formula & system & functional & remark & result \\
\hline
S substituting for O near the interface of amorphous Al₂O₃ on single-layer MoS₂ & a-Al₂O₃ side, 3.6 Å from interface 1, site with 3 Al nearest neighbors & TASK & one site in one model; includes a wider rearrangement of the stack; not converged with the cell's size; the same calculation in HSE06 missed its lab check & E(+2/0) − Ev, 1L-MoS₂ 0.45 eV \\
S substituting for O near the interface of amorphous HfO₂ on single-layer MoS₂ & a-HfO₂ side, 1.2 Å from interface 1, site with 3 Hf nearest neighbors & HISS & one site in one model; one charge is only metastable; includes a wider rearrangement of the stack; not converged with the cell's size; the same calculation in HSE06 missed its lab check & E(+4/+3) − Ev, 1L-MoS₂ 2.17 eV \\